Simulation summary

[DFT-LDA] cubic WCr (Pm-3m, cubic), (110) face, thickness t = 6.4 Å: work function = 5.09 eV